Calculated properties

LDA+SOC predicts that Pt3Sb4Sr2Zr (P-4m2) ((001) in-plane biaxial strain of +2.4%) has a D(E) averaged from about 0.2 eV below to about 0.2 eV above E_F of 0.422 states/eV per atom and a half-trace of the in-plane stress tensor (compression negative) of 2.259 GPa.